Computed values

crystal	space group	system	method	remark	result
tetragonal Cu₂V₃	I4/mmm	at 3 GPa	HISS	-	computed band gap 0.00 eV
rhombohedral LuRb₃Br₆	R3̄	-	r²SCAN	doubtful	hole mass (harmonic mean over directions) 1.319 m_e
trigonal Ge₂Bi₂O₅	P3̄m1	-	HSE06	-	density of states within about 0.2 eV of the Fermi level 0.067 states/eV per atom
Ni4PdPt3	I4/mmm	-	EAM (force field)	-	volume 12.7 Å³ per atom
SnGeSi6	Pm	+2.25% shear strain between [100] and [001]	LC-ωPBE	-	computed band gap 4.68 eV
WAl	P-6m2	-	r²SCAN	without LO-TO splitting	top optical phonon 379 cm⁻¹
orthorhombic Cd₂Zn₂RhSc	Imm2	-	HSE06	-	volume 17.0 Å³ per atom
tetragonal AuCsC₂	P4/mmm	-	HSE06	-	computed smallest direct gap 2.921 eV
rhombohedral NiZn	R3̄m	-	PBEsol+DMFT	-	largest lasting moment of a d shell in the paramagnet 0.130 μB; largest instantaneous moment of a d shell 0.944 μB; mass enhancement of the quasiparticles 1.493
SrCaIr2Fe2Si4	C222	-	r²SCAN	-	computed band gap 0.00 eV
hexagonal RuW₄NbC₆	P6̄m2	-	r²SCAN	-	density of states within about 0.4 eV of the Fermi level 0.309 states/eV per atom
Al2BAs3	I-4m2	+1.5% biaxial strain in the (001) plane	LDA	-	computed smallest direct gap 0.874 eV